Calculated properties

At the kinetic Monte Carlo on PET-MAD (a learned potential) level, adsorbed oxygen on the (0001) face of ruthenium held at a strain of +2% and exposed to 10 L of O₂ at T = 450 K shows an oxygen coverage of 0.72 ML.